Computed values

DFT (PBEsol) gives an individual P atom on the (111) surface of Ir (remark: not checked against measurements) an energy of adsorption from the free atom (negative for stable adsorption) of -5.985 eV.
r2SCAN+rVV10 predicts that an isolated Al atom on TiN(111) precovered with 1 ML of NH at the next-layer N positions (remark: this method missed its lab check on metal adatoms; an idealized termination) has an energy of adsorption from the free atom (negative for stable adsorption) of -3.515 eV.
RPBE gives a single Cu adatom on Rh(111) covered by one pseudomorphic Ir layer (remark: the same calculation in r2SCAN+rVV10 missed its lab check on metal adatoms; the added element's arrangement is assumed) an energy of adsorption from the free atom (negative for stable adsorption) of -2.760 eV.
r2SCAN+rVV10 predicts that the Ru monomer on Co(0001) with a quarter of the first-layer atoms replaced by Mo (remark: this method missed its lab check on metal adatoms; functionals disagree on its spin; the added element's arrangement is assumed) has an energy of adsorption from the free atom (negative for stable adsorption) of -5.179 eV.
r2SCAN+rVV10 predicts that an individual Ag atom on the (110) surface of Mo (remark: this method missed its lab check on metal adatoms) has an energy of adsorption from the free atom (negative for stable adsorption) of -3.065 eV.
RPBE gives a single Zn adatom on the Zn(0001) surface (remark: the same calculation in r2SCAN+rVV10 missed its lab check on metal adatoms) an energy of adsorption from the free atom (negative for stable adsorption) of -0.094 eV.
r2SCAN+rVV10 gives a single Al_ad on bare, dimerized Si(100) (buckled, p(2×2)) (remark: this method missed its lab check on metal adatoms; may depend on the cell and k-mesh) an energy of adsorption from the free atom (negative for stable adsorption) of -3.210 eV.
r2SCAN+rVV10 predicts that the Ru monomer on Ta(110) with a quarter of the first-layer atoms replaced by Mo (remark: this method missed its lab check on metal adatoms; the added element's arrangement is assumed) has an energy of adsorption from the free atom (negative for stable adsorption) of -6.761 eV.
r2SCAN+rVV10 predicts that the Ru monomer on Cu(100) with a quarter of the first-layer atoms replaced by Au (remark: this method missed its lab check on metal adatoms; the adatom is metastable, as it's lower once it enters or rearranges the surface; the added element's arrangement is assumed) has an energy of adsorption from the free atom (negative for stable adsorption) of -3.669 eV.
DFT (PBEsol) gives a single Ni adatom on monolayer MoS2 under 1.5% of biaxial tension (remark: the same calculation in r2SCAN+rVV10 missed its lab check on metal adatoms) an energy of adsorption from the free atom (negative for stable adsorption) of -4.099 eV.
DFT (PBEsol) predicts that a single adsorbed ruthenium atom on (0001)-oriented titanium strained 3% in biaxial tension (remark: the same calculation in r2SCAN+rVV10 missed its lab check on metal adatoms) has an energy of adsorption from the free atom (negative for stable adsorption) of -7.954 eV.
DFT (PBEsol) gives a single W adatom on one layer of pseudomorphic Nb on W(110) (remark: the same calculation in r2SCAN+rVV10 missed its lab check on metal adatoms; functionals disagree on its spin; the added element's arrangement is assumed) an energy of adsorption from the free atom (negative for stable adsorption) of -6.320 eV.
RPBE predicts that an individual Ge atom on the (0001) surface of Ru (remark: not checked against measurements) has an energy of adsorption from the free atom (negative for stable adsorption) of -4.407 eV.
DFT (PBEsol) predicts that a single Ru adatom on monolayer WSe2 (remark: the same calculation in r2SCAN+rVV10 missed its lab check on metal adatoms) has an energy of adsorption from the free atom (negative for stable adsorption) of -3.075 eV.
DFT (PBEsol) predicts that a single Co adatom on a WS2 monolayer (remark: the same calculation in r2SCAN+rVV10 missed its lab check on metal adatoms) has an energy of adsorption from the free atom (negative for stable adsorption) of -3.166 eV.
r2SCAN+rVV10 predicts that a single Al adatom on θ-TaN(0001), with a full layer of NH in the places of the next N (remark: this method missed its lab check on metal adatoms; the program warned about an electronic state; the slab's magnetism may be an artefact; an idealized termination) has an energy of adsorption from the free atom (negative for stable adsorption) of -4.017 eV.
DFT (PBEsol) predicts that an individual Ru atom on the (111) surface of Pt (remark: the same calculation in r2SCAN+rVV10 missed its lab check on metal adatoms) has an energy of adsorption from the free atom (negative for stable adsorption) of -5.271 eV.